Compound, System, Functional, Remark, Result
"initially bare monoclinic HfO2(-111), then modified (O replaced by 2 Cl: 0.8 per nm²)", "recoil ejection of Hf from the surface, kick along the outward normal to the Hf atom, which has 5 Hf-O and 2 Hf-Cl bonds to the surface and lies 1.77 Å below the highest atom, 1.31 nm² cell at 0 K, one trajectory after a recoil of 25.53 eV, the departing fragment being the kicked atoms with any ligands that hung on them, less any that have broken away", r2SCAN molecular dynamics, -, height of the departing fragment above its starting position at 9.94 fs 0.52 Å; height of the departing fragment above its starting position at 21 fs 1.05 Å; height of the departing fragment above its starting position at 33.33 fs 1.58 Å; height of the departing fragment above its starting position at 44.9 fs 2.02 Å; height of the departing fragment above its starting position at 61.12 fs 2.55 Å; height of the departing fragment above its starting position at 80.46 fs 3.02 Å
amorphous In-Zn-O with In:Zn = 2:1, "15 O atoms (those within 4 Å of the defect) at an O vacancy with one H 2.7 Å away (charge -1; as H on metal; the missing O was bonded to 3 In and 1 Zn; the metals nearest to the vacant site are In at 1.5 Å, In at 2.1 Å, Zn at 2.2 Å, In at 2.4 Å and In at 3.7 Å)", r2SCAN, "not checked against measurements; a learned potential made the glass; it may ionize in a larger cell; metals trap two of the electrons, and in HSE06 such forms are almost never as stable as charge +1; without the cell's charged background, about 0.2 eV higher per unit of positive charge", mean initial-state O 1s core-level shift (CLS) in binding energy vs. the same atoms without the defect -0.05 eV
single H substituting for one O in amorphous Ga–Sn oxide of composition Ga:Sn = 1:1, avg. over sites, HSE06, "a learned potential made the glass; not checked against measurements; the RPA puts such levels lower in energy; some of its traps are shallow in r2SCAN, and may ionise in a larger cell; at some sites another trap is over 1 eV lower", "E_CBM - E(+1/-1) -0.54 eV; thermodynamic transition level ε(+1/-1) measured downwards from the CBM, after any downhill hop in each charge state -0.72 eV"
amorphous In-Ga oxide (In:Ga = 1:5), "O atom (neighbours Ga at 1.89 Å (which has 4 O), Ga at 1.90 Å (4 O), Ga at 2.02 Å (4 O); 1.98 Å from the defect) at an O vacancy (charge 0; the missing O was bonded to 3 Ga; nearest metals Ga at 1.5 Å, Ga at 1.7 Å, Ga at 1.9 Å, Ga at 3.6 Å and Ga at 3.6 Å)", LAK ΔSCF on r2SCAN geometries, not checked against measurements; a learned potential made the glass, O 1s BE shift vs. mean O BE of the defect-free film -0.19 eV